DFT results

- the aqueous equilibrium C3H11N2⁺ ⇌ C3H10N2 + H⁺, ligand, in any protonation state: 1,3-diaminopropane: r2SCAN-D4/SMD//B3LYP-D4 with 12 explicit outer waters (remark: the method's mean absolute error on like measurements is 2.0 log units) pKa value at 25 °C 8.5
- loss of H⁺ and 2 H2O from [CoF2(H2O)4] to form [CoF2(OH)(H2O)]⁻ in water: LC-ωPBE-D3(BJ)/SMD//B3LYP-D4 with no outer waters and a literature proton hydration energy (remark: the same calculation in ωB97M-V/SMD missed its lab check; the method's mean absolute error on like measurements is 4.1 log units) pKa value at 25 °C 8.7
- dissociation of [WO2Cl2(OH)(H2O)]⁻ into [WO2Cl2(OH)2]²⁻ and H⁺ in water: ωB97M-V/SMD//B3LYP-D4 with 12 explicit outer waters plus a DLPNO-CCSD(T) correction found without them (remark: the same calculation in ωB97M-V/SMD missed its lab check; the method's mean absolute error on like measurements is 1.9 log units) pKa value at 25 °C 4.3
- reaction [In(OH)(H2O)5]²⁺ ⇌ [In(OH)2(H2O)4]⁺ + H⁺ in aqueous solution: r2SCAN-D4/SMD//B3LYP-D4 with no outer waters and a literature proton hydration energy (remark: the same calculation in ωB97M-V/SMD missed its lab check; the method's mean absolute error on like measurements is 4.0 log units) pKa value at 25 °C 1.8
- dissociation of [NbOF4(H2O)]⁻ into [NbOF4(OH)]²⁻ and H⁺ in water: r2SCAN-D4/SMD//B3LYP-D4 with 12 explicit outer waters (remark: the same calculation in ωB97M-V/SMD missed its lab check; the method's mean absolute error on like measurements is 2.6 log units) pKa value at 25 °C 4.6
- solution-phase equilibrium [Mo(OH)3(H2O)3]⁺ ⇄ [Mo(OH)4(H2O)2] + H⁺ (solvent: water): ωB97M-V/SMD//B3LYP-D4 with 12 explicit outer waters (remark: this method missed its lab check; the method's mean absolute error on like measurements is 1.6 log units) pKa value at 25 °C 5.6, standard-state reaction Gibbs free energy (25 °C) 31.9 kJ mol⁻¹
- aqueous equilibrium [MnCl3(H2O)2]⁻ ⇌ [MnCl3(OH)]²⁻ + H2O + H⁺: r2SCAN-D4/SMD//B3LYP-D4 with 12 explicit outer waters (remark: the same calculation in ωB97M-V/SMD missed its lab check; the method's mean absolute error on like measurements is 2.6 log units) pKa value at 25 °C 8.6
- H⁺ release on reaction of aqueous [MoO2F2(OH)]⁻ with H2O to form [MoO3F2(H2O)]²⁻: r2SCAN-D4/SMD//B3LYP-D4 with no outer waters and a literature proton hydration energy (remark: the same calculation in ωB97M-V/SMD missed its lab check; the method's mean absolute error on like measurements is 4.0 log units) pKa value at 25 °C 11.5
- the aqueous equilibrium [Ni(H3SiO4)(H2O)5]⁺ ⇌ [Ni(H3SiO4)(OH)(H2O)4] + H⁺, ligand, in any protonation state: silicate: r2SCAN-D4/SMD//B3LYP-D4 with no outer waters and a literature proton hydration energy (remark: the same calculation in ωB97M-V/SMD missed its lab check; the method's mean absolute error on like measurements is 4.0 log units) pKa value at 25 °C 9.7
- the aqueous equilibrium [Ta(O2)2(OH)2(H2O)]⁻ ⇌ [Ta(O2)2(OH)3]²⁻ + H⁺, ligand, in any protonation state: peroxide: DLPNO-CCSD(T)/CBS//B3LYP-D4 plus ωB97M-V/SMD solvation with no outer waters and a literature proton hydration energy (remark: the same calculation in ωB97M-V/SMD missed its lab check; the method's mean absolute error on like measurements is 4.4 log units) pKa value at 25 °C 10.5
- solution-phase equilibrium [W(OH)3(H2O)3]⁺ ⇄ [W(OH)4(H2O)2] + H⁺ (solvent: water): ωB97M-V/SMD//B3LYP-D4 with 12 explicit outer waters (remark: this method missed its lab check; the method's mean absolute error on like measurements is 1.6 log units) pKa value at 25 °C 4.2, standard-state reaction Gibbs free energy (25 °C) 24.2 kJ mol⁻¹
- aqueous-phase deprotonation [Al(C2H5NO2)(OH)(H2O)4]²⁺ → [Al(C2H4NO2)(OH)(H2O)3]⁺ + H⁺ + H2O, ligand, in any protonation state: glycinate: PBE0-D3(BJ)/SMD//B3LYP-D4 with no outer waters and a literature proton hydration energy (remark: the same calculation in ωB97M-V/SMD missed its lab check; the method's mean absolute error on like measurements is 4.1 log units) pKa value at 25 °C 0.7
- deprotonation of C6H16NO3⁺ to C6H15NO3 and H⁺ in aqueous solution, ligand, in any protonation state: triethanolamine: ωB97M-V/SMD//B3LYP-D4 with 12 explicit outer waters (remark: the method's mean absolute error on like measurements is 1.1 log units) pKa value at 25 °C 10.2, standard-state reaction Gibbs free energy (25 °C) 58.2 kJ mol⁻¹
- reaction [AlCl(H2O)5]²⁺ ⇌ [AlCl(OH)(H2O)4]⁺ + H⁺ in aqueous solution: PBE0-D3(BJ)/SMD//B3LYP-D4 with 12 explicit outer waters (remark: the same calculation in ωB97M-V/SMD missed its lab check; the method's mean absolute error on like measurements is 2.2 log units) pKa value at 25 °C 3.4
- the aqueous equilibrium C3H7NO3 ⇌ C3H6NO3⁻ + H⁺, ligand, in any protonation state: L-serinate: ωB97M-V/SMD//B3LYP-D4 with 12 explicit outer waters plus a DLPNO-CCSD(T) correction found without them (remark: the method's mean absolute error on like measurements is 1.0 log units) pKa value at 25 °C 9.6
- the aqueous equilibrium [PbF2(H2O)] ⇌ [PbF2(OH)]⁻ + H⁺: ωB97M-V/SMD//B3LYP-D4 with 12 explicit outer waters (remark: this method missed its lab check; the method's mean absolute error on like measurements is 1.6 log units) pKa value at 25 °C 8.0, standard-state reaction Gibbs free energy (25 °C) 45.7 kJ mol⁻¹
- dissociation of aqueous [HfF3(OH)(H2O)2] into H⁺ and [HfF3(OH)2(H2O)]⁻: LC-ωPBE-D3(BJ)/SMD//B3LYP-D4 with no outer waters and a literature proton hydration energy (remark: the same calculation in ωB97M-V/SMD missed its lab check; the method's mean absolute error on like measurements is 4.1 log units) pKa value at 25 °C 6.5
- the aqueous equilibrium [GaF2(H2O)4]⁺ ⇌ [GaF2(OH)(H2O)3] + H⁺: ωB97M-V/SMD//B3LYP-D4 with no outer waters and a literature proton hydration energy (remark: this method missed its lab check; the method's mean absolute error on like measurements is 4.1 log units) pKa value at 25 °C 3.0, standard-state reaction Gibbs free energy (25 °C) 17.3 kJ mol⁻¹
- dissociation of aqueous [Mo(OH)4(H2O)2] into H⁺ and [Mo(OH)5(H2O)]⁻: LC-ωPBE-D3(BJ)/SMD//B3LYP-D4 with no outer waters and a literature proton hydration energy (remark: the same calculation in ωB97M-V/SMD missed its lab check; the method's mean absolute error on like measurements is 4.1 log units) pKa value at 25 °C 10.7
- reaction [Y(HO2)(H2O)6]²⁺ ⇌ [Y(HO2)(OH)(H2O)5]⁺ + H⁺ in aqueous solution, ligand, in any protonation state: peroxide: PBE0-D3(BJ)/SMD//B3LYP-D4 with no outer waters and a literature proton hydration energy (remark: the same calculation in ωB97M-V/SMD missed its lab check; the method's mean absolute error on like measurements is 4.1 log units) pKa value at 25 °C 11.0
- dissociation of aqueous [WO(C6H6O7)(OH)2] into H⁺ and [WO2(C6H6O7)(OH)]⁻, ligand, in any protonation state: citrate: r2SCAN-D4/SMD//B3LYP-D4 with no outer waters and a literature proton hydration energy (remark: the same calculation in ωB97M-V/SMD missed its lab check; the method's mean absolute error on like measurements is 4.0 log units) pKa value at 25 °C 0.5
- solution-phase equilibrium [PbF(H2O)3]⁺ ⇄ [PbF(OH)(H2O)2] + H⁺ (solvent: water): r2SCAN-D4/SMD//B3LYP-D4 with 12 explicit outer waters (remark: the same calculation in ωB97M-V/SMD missed its lab check; the method's mean absolute error on like measurements is 2.6 log units) pKa value at 25 °C 3.6
- dissociation of aqueous [TiO(C3H2O4)(H2O)3] into H⁺ and [Ti(C3H2O4)(OH)3(H2O)]⁻, ligand, in any protonation state: malonate: DLPNO-CCSD(T)/CBS//B3LYP-D4 plus ωB97M-V/SMD solvation with no outer waters and a literature proton hydration energy (remark: the same calculation in ωB97M-V/SMD missed its lab check; the method's mean absolute error on like measurements is 4.4 log units) pKa value at 25 °C 8.8
- dissociation of [NbO(O2)(OH)2(H2O)2]⁻ into [NbO(O2)(OH)3(H2O)]²⁻ and H⁺ in water, ligand, in any protonation state: peroxide: ωB97M-V/SMD//B3LYP-D4 with 12 explicit outer waters (remark: this method missed its lab check; the method's mean absolute error on like measurements is 1.6 log units) pKa value at 25 °C 9.0, standard-state reaction Gibbs free energy (25 °C) 51.5 kJ mol⁻¹
- the aqueous equilibrium [PdCl(H2O)3]⁺ ⇌ [PdCl(OH)(H2O)2] + H⁺: LC-ωPBE-D3(BJ)/SMD//B3LYP-D4 with no outer waters and a literature proton hydration energy (remark: the same calculation in ωB97M-V/SMD missed its lab check; the method's mean absolute error on like measurements is 4.1 log units) pKa value at 25 °C 3.0
- solution-phase equilibrium [CoF2(H2O)4]⁺ ⇄ [CoF2(OH)(H2O)3] + H⁺ (solvent: water): ωB97M-V/SMD//B3LYP-D4 with 12 explicit outer waters plus a DLPNO-CCSD(T) correction found without them (remark: the same calculation in ωB97M-V/SMD missed its lab check; the method's mean absolute error on like measurements is 1.9 log units) pKa value at 25 °C 2.0
- solution-phase equilibrium [Al(C6H6O7)(H2O)3]⁺ ⇄ [Al(C6H5O7)(H2O)3] + H⁺ (solvent: water), ligand, in any protonation state: citrate: LC-ωPBE-D3(BJ)/SMD//B3LYP-D4 with no outer waters and a literature proton hydration energy (remark: the same calculation in ωB97M-V/SMD missed its lab check; the method's mean absolute error on like measurements is 4.1 log units) pKa value at 25 °C 0.5
- the aqueous equilibrium [Cu(C6H5O2)(H2O)3]⁺ ⇌ [Cu(C6H4O2)(H2O)2] + H2O + H⁺, ligand, in any protonation state: catecholate: r2SCAN-D4/SMD//B3LYP-D4 with no outer waters and a literature proton hydration energy (remark: the same calculation in ωB97M-V/SMD missed its lab check; the method's mean absolute error on like measurements is 4.0 log units; a ligand is largely a radical, so the oxidation state is only formal) pKa value at 25 °C 3.9
- dissociation of [TeOF(OH)4]⁻ into [TeO2F(OH)3]²⁻ and H⁺ in water: r2SCAN-D4/SMD//B3LYP-D4 with no outer waters and a literature proton hydration energy (remark: the same calculation in ωB97M-V/SMD missed its lab check; the method's mean absolute error on like measurements is 4.0 log units) pKa value at 25 °C 14.6
- H⁺ release on reaction of aqueous [TeOF5]⁻ with H2O to form [TeOF5(OH)]²⁻: DLPNO-CCSD(T)/CBS//B3LYP-D4 plus ωB97M-V/SMD solvation with no outer waters and a literature proton hydration energy (remark: the same calculation in ωB97M-V/SMD missed its lab check; the method's mean absolute error on like measurements is 4.4 log units) pKa value at 25 °C 19.6
- reaction [Ru(C4H5O6)(H2O)4]²⁺ ⇌ [Ru(C4H4O6)(H2O)4]⁺ + H⁺ in aqueous solution, ligand, in any protonation state: L-tartrate: ωB97M-V/SMD//B3LYP-D4 with 12 explicit outer waters (remark: this method missed its lab check; the method's mean absolute error on like measurements is 1.6 log units) pKa value at 25 °C -1.4, standard-state reaction Gibbs free energy (25 °C) -7.8 kJ mol⁻¹
- H⁺ release on reaction of aqueous [VO2Cl2]⁻ with H2O to form [VO2Cl2(OH)]²⁻: LC-ωPBE-D3(BJ)/SMD//B3LYP-D4 with no outer waters and a literature proton hydration energy (remark: the same calculation in ωB97M-V/SMD missed its lab check; the method's mean absolute error on like measurements is 4.1 log units) pKa value at 25 °C 14.4